hybrid DFT (HSE06) gives NaLiBe2As2 in P-3m1 an energy of formation of -0.52 eV/atom.

SevenNet-0 (machine-learned potential) gives Zr4Ir4Si3Ge in Pm an energy of formation of -1.05 eV/atom.

hybrid DFT (HSE06) predicts that VGaO3 in Cmcm (remark: not the ground state) has an energy of formation of -2.29 eV/atom.

DFT (PBEsol) predicts that CoNi2Cu2 in P-3m1, No. 164 has an energy of formation of 0.02 eV/atom.

hybrid DFT (HSE06) predicts that Mg3Be3NiO8 in C2/m, No. 12 has an energy of formation of -2.10 eV/atom.

SCAN+rVV10 gives B-vanadium(V) oxide (remark: doubtful: it includes the strain energy of another functional's geometry) an energy of formation of -2.54 eV/atom. Measurements on V2O5 (Pmmn) find a formation enthalpy of -1559 kJ/mol (298 K).

DFT (PBEsol) gives Sn2Se3 in R-3c an energy of formation of -0.29 eV/atom.

DFT (PBEsol) predicts that SrLaCa2Au4Ga4 in C2/m has an energy of formation of -0.70 eV/atom.